Calculated properties

| Compound | Method | Result |
|---|---|---|
| interface of YScO₃ with YLu₀.₅Ga₀.₅O₃ grown on Na₀.₅Ag₀.₅SbO₃(001) | a dielectric-dependent hybrid + SOC | calculated band gap Eg of YScO₃ 6.891 eV; calculated band gap Eg of YLu0.5Ga0.5O3 6.827 eV |
| interface of GaN with In₀.₃₁₂₅Al₀.₄₃₇₅Ga₀.₂₅N grown on ZnO(0001) | HSE06 + SOC | calculated band gap Eg of GaN 3.036 eV; calculated band gap Eg of In₀.₃₁₂₅Al₀.₄₃₇₅Ga₀.₂₅N 2.770 eV |
| interface of Ge with Si₀.₇₁₈₇₅Ge₀.₁₈₇₅Sn₀.₀₉₃₇₅ grown on Ge(001) | HSE06 + SOC | calculated band gap Eg of Ge 0.716 eV |
| interface of KTaO₃ with La₀.₅Y₀.₅Sc₀.₅Lu₀.₅O₃ grown on La₀.₅Y₀.₅Sc₀.₅Lu₀.₅O₃(001) | a dielectric-dependent hybrid + SOC | calculated band gap Eg of KTaO₃ 3.623 eV; calculated band gap Eg of La₀.₅Y₀.₅Sc₀.₅Lu₀.₅O₃ 6.454 eV |
| BaTiO3/LaAl0.75Lu0.25O3 on SrTiO3(001) | a dielectric-dependent hybrid + SOC | calculated band gap Eg of BaTiO₃ 3.203 eV; calculated band gap Eg of LaAl₀.₇₅Lu₀.₂₅O₃ 6.045 eV |